TaZr4TiN6 (space group P4mm) was studied in DFT-PBEsol, where its density of states within about 0.4 eV of the Fermi level equals 0.360 states/eV per atom, its shear modulus (Hill average) equals 160.1 GPa, its Young's modulus (Hill average) equals 404.0 GPa, its elastic constant C11 equals 492.3 GPa, its elastic constant C12 equals 245.2 GPa and its elastic constant C13 equals 116.0 GPa.
NiAsSe (space group Pmn2_1) was studied in DFT (LDA), where its density of states within about 0.4 eV of the Fermi level equals 0.483 states/eV per atom and its highest zone-centre vibration of the computed cell equals 276.1 cm⁻¹.
Within r2SCAN+rVV10, MnPdNi2 (space group C2/m) is found to have a density of states within about 0.4 eV of the Fermi level of 0.626 states/eV per atom, a spin polarisation near the Fermi level of -41.68 % and a largest spin moment on one atom of 3.840 μB.
RuSn2 (space group I4/mcm) was studied in DFT-PBEsol, where its density of states within about 0.4 eV of the Fermi level equals 0.651 states/eV per atom.
Within AM05, Mg2HfZr3In6 (space group I4mm) (at 3 GPa) is found to have a density of states within about 0.4 eV of the Fermi level of 0.557 states/eV per atom.
YAl2 (space group P6_3/mmc) was studied in DFT-HSE06 (remark: doubtful: the average over energy may be far from the value at the Fermi level itself, and can even change the other way), where its density of states within about 0.4 eV of the Fermi level equals 0.469 states/eV per atom.
Rb3NaH4Po4 (space group Imm2) was studied in DFT (LDA), where its density of states within about 0.4 eV of the Fermi level equals 0.382 states/eV per atom.
Within DFT-HSE06, Sc6As3TeSe2 (space group C2/m) is found to have a density of states within about 0.4 eV of the Fermi level of 0.349 states/eV per atom.
In2BN2As (space group P3m1) was studied in DFT-PBEsol, where its density of states within about 0.4 eV of the Fermi level equals 0.140 states/eV per atom.
La2Ag4Zn3In (space group Amm2) was studied in DFT-HSE06, where its density of states within about 0.4 eV of the Fermi level equals 0.520 states/eV per atom.
Mg6Ga3Si2Ge (space group C2) (-2.4% biaxial strain in the (001) plane) was studied in DFT-r2SCAN, where its density of states within about 0.4 eV of the Fermi level equals 0.176 states/eV per atom, its energy relative to the unstrained cell equals 10.48 meV/atom and its mean in-plane stress, positive in tension equals -3.601 GPa.
ZrNb2N3 (space group P4/nmm) was studied in mBEEF, where its density of states within about 0.4 eV of the Fermi level equals 0.386 states/eV per atom.
YGa2 (space group P6/mmm) was studied in BEEF-vdW, where its density of states within about 0.4 eV of the Fermi level equals 0.452 states/eV per atom.
Within DFT-PBEsol, TaSi5Mo2Ru4 (space group I4/mmm) is found to have a density of states within about 0.4 eV of the Fermi level of 0.481 states/eV per atom, a shear modulus (Hill average) of 91.23 GPa, a Young's modulus (Hill average) of 245.1 GPa, an elastic constant C11 of 382.1 GPa, an elastic constant C12 of 200.6 GPa and an elastic constant C13 of 194.1 GPa.
Within DFT-r2SCAN, MgMo2S4 (space group Fd-3m) is found to have a density of states within about 0.4 eV of the Fermi level of 0.842 states/eV per atom.
Within DFT-HSE06, LaYMn2Ru2P4 (space group C222) is found to have a density of states within about 0.4 eV of the Fermi level of 0.339 states/eV per atom, a shear modulus (Hill average) of 102.1 GPa, a Young's modulus (Hill average) of 245.5 GPa, a highest zone-centre vibration of the computed cell of 466.0 cm⁻¹, an energy of mixing from LaMnRuP2 and YMnRuP2 in the I-4m2 structure of 15.12 meV/atom and a Poisson's ratio (Hill average) of 0.203.